Crystal & Space group & System & Method & Result \\
\hline
In3CsAs2Se2 & I-4m2 & - & r2SCAN+rVV10 & density 5.34 g/cm³; energy above competing phases 26 meV/atom; cohesive energy 3.26 eV/atom \\
PtMn3B2 & Amm2 & spin-paired calculation & r²SCAN & density 10.46 g/cm³; cohesive energy 4.38 eV/atom; states at Fermi level 1.03 per eV per atom \\
brownmillerite GaMnSr2O5 & - & - & r2SCAN+rVV10 & magnetic moment 0.00 μB per atom \\
cubic BiRb3 & - & - & r2SCAN+rVV10 & bulk modulus 13 GPa \\
OsCs2O2Cl4 & I4/mmm & - & r2SCAN+rVV10 & bulk modulus 15 GPa \\
AuYBa2O4 & P4/mmm & - & r²SCAN & volume 20.0 Å³ per atom \\
MnNiBa2O6 & R-3m & - & HSE & band gap by HSE06 0.00 eV \\
AuCuGd & Imm2 & - & r²SCAN & formation energy -0.56 eV per atom \\